Computed values

Q: What does HSE06 (on a learned potential's structures, which DFT didn't relax again where its forces were small, with any size correction from that potential's own relaxations, and in HSE06's lattice) give for magnesium niobate [I4₁/amd] (ion: Mg, by: vacancy, directions: 1)?
A: The Mg vacancy migration barrier along the lowest-energy path (HSE06) is 1.50 eV.

Task: estimate the a search for hops corrected in HSE06 (with a learned potential, which alone relaxed some or all structures) result for magnesium selenide [Cmc2₁] (ion: Mg, by: vacancy, directions: 1).
Answer: Mg vacancy migration barrier along the lowest-energy path (HSE06) 0.37 eV